{"compound": "Fe6AlB6", "space_group": "Cmmm", "system": "(010) surface", "method": "RPBE", "RPBE molecular adsorption energy of H2O [eV]": -0.32}
{"compound": "Rb2MgAlGe2 (001)", "space_group": "P-4m2", "method": "RPBE", "RPBE molecular adsorption energy of H2O [eV]": -0.41}